Calculated properties

Formula & Space group & Theory & Remark & Formation energy per atom [eV/atom] \\
\hline
Mn4Co8Al2SnSi & C2/m, no. 12 & DFT-r2SCAN & doubtful: it includes the strain energy of another functional's geometry & -0.36 \\
Ti2Ni2Al & P4/mbm, no. 127 & DFT-HSE06 & doubtful: it includes the strain energy of another functional's geometry & -0.52 \\
Mg3Pd2In & P4/mmm, no. 123 & DFT-PBEsol & - & -0.53 \\
Sc2MnNi3 & P63/mmc, no. 194 & SCAN+rVV10 & doubtful & -0.48 \\
Pt4CoNi3Ga4 & P-1, no. 2 & DFT-r2SCAN & - & -0.46 \\
BaHfP2 & R-3m, no. 166 & DFT-r2SCAN & - & -1.32 \\
GaSnTe & R-3m, no. 166 & DFT (LDA) & - & -0.13 \\
La2AgF8 & C2/m, no. 12 & r²SCAN+SOC & doubtful: it includes the strain energy of another functional's geometry & -3.50 \\
GaAl3AsP2Bi & Cm & DFT-HSE06 & - & -0.41 \\
Fr2Zn2Te3 & C2/m, no. 12 & mBEEF & doubtful: it includes the strain energy of another functional's geometry & -0.78 \\
ZnGeO3 & Ibam & DFT-PBEsol & - & -1.61 \\
Sc3RuAl3Sn2 & P-62m, no. 189 & r²SCAN+rVV10 & - & -0.70 \\